{"compound": "gas-phase reaction GeF4(PH3) → GeF4 + PH3", "method": "CCSD(T)//PBE0-D3(BJ)", "remark": "not checked against measurements", "bond dissociation enthalpy at 298 K [kJ/mol]": 0.8}
{"compound": "the gas-phase reaction B(allyl)Cl2 → BCl2 + allyl", "method": "r2SCAN-D4//PBE0-D3(BJ)", "remark": "not checked against measurements", "bond dissociation enthalpy at 298 K [kJ/mol]": 328.9}